Crystal  Case  Theory  Remark  O 1s core ionization energy (relative to the vacuum level of the surface with no adsorbate, calibrated using one experimental peak) [eV]  O 1s BE shift from the substrate signal [eV]
OH-terminated α-cristobalite SiO2(101) bearing 4.9 single Si–OH groups per square nanometer  surface O atom (bonded to 2 Si, and to Y of the adsorbate; 1.7 Å below the adsorbate-free surface's top heavy atom) beside the adsorbed product of the step Y-O-H* + HfCl4 → Y-O-HfCl3* + HCl (earlier: YCp3 binds at O-H and loses Cp as CpH, then H2O replaces the grafted group's Cp with OH, releasing CpH (twice)), θ = 0.61 nm⁻²  PBEsol ΔSCF on r2SCAN+rVV10 geometries  its lab check passed, but had no case like this; one OH had gained or lost an atom beforehand, which the equation doesn't show; the product may have lower forms  538.49  0.55